Calculated properties

At the rev-vdW-DF2 level, Sn5Ge3O8 [P4mm, no. 99] (P4mm-type order, 17% pairs of dissimilar atoms) shows an energy per atom referenced to the P4mm-ordered phase with 50% unlike pairs of 2.106 meV/atom.